## PdAg$_{12}$Au$_3$ in P4/mmm, #123
r2SCAN results
permittivity at 633 nm (ε1): -14
permittivity at 633 nm (ε2): 3.9

## AgMgPdF$_6$ in C2/c, #15
r2SCAN results
volume: 13.9 Å³ per atom

## CaMgAl in Imma, #74
r2SCAN results
interband ε2 (0.5 eV): 62
interband ε2 (0.75 eV): 46
interband ε2 (1 eV): 33
interband ε2 (1.25 eV): 24
interband ε2 (1.5 eV): 16
interband ε2 (2 eV): 14

## SrCu$_7$O$_{12}$ in Im$\bar{3}$, #204
r2SCAN results
nearest neighbours (Cu–O): 1.85 Å
nearest neighbours (Sr–O): 2.62 Å